Simulation summary

Formula & Case & Functional & Result \\
\hline
Si₀.₅Ge₀.₅(100)-2×1:H (one per dimer atom) after H→F exchange at 4.9 per nm² & recoil ejection of Ge from the surface, kick along the outward normal to the Ge atom, which has 2 Ge-Si and 1 Ge-Ge bonds to the surface and lies 2.62 Å below the highest atom, 1.22 nm² cell at 0 K, one trajectory after a recoil of 7.486 eV & r2SCAN molecular dynamics & rise of the Ge (at 136.3 fs) 3.51 Å; rise of the Ge (at 173.8 fs) 4.02 Å; rise of the Ge (at 217.3 fs) 4.51 Å \\
bare (100) face of Ge with tilted dimers in p(2×2) periodicity & recoil ejection of Ge from the surface, single trajectory, 11.08 eV given to the Ge atom on top of the slab (3 Ge-Ge bonds to the surface), directed 50° off the outward normal along a random unobstructed azimuth, 1.28 nm² lateral cell, 0 K & r2SCAN molecular dynamics & rise of the Ge (at 14.84 fs) 0.51 Å; rise of the Ge (at 31.52 fs) 1.01 Å; rise of the Ge (at 52.01 fs) 1.52 Å; rise of the Ge (at 73.75 fs) 2.00 Å; rise of the Ge (at 100.67 fs) 2.54 Å; rise of the Ge (at 127.54 fs) 3.03 Å \\